First-principles data

tetragonal NaErO₂ (space group I4₁/amd, #141) by MACE-MPA-0 (machine-learned potential) => lowest zone-center optical phonon frequency (negative if imaginary) 94.47 cm-1
triclinic C₃₄H₂₀F₄O₂ (space group P1̄, #2), at p = 6 GPa by r²SCAN+D3(BJ) => lowest zone-center optical phonon frequency (negative if imaginary) 75.95 cm-1
monoclinic Lu₂Hf₂O₇ (space group C2/m, #12) by MACE-MPA-0 (machine-learned potential) => lowest zone-center optical phonon frequency (negative if imaginary) 67.39 cm-1
tetragonal Ag₂Bi₂O₂SSe (space group P4mm, #99) by rev-vdW-DF2 => lowest zone-center optical phonon frequency (negative if imaginary) 29.00 cm-1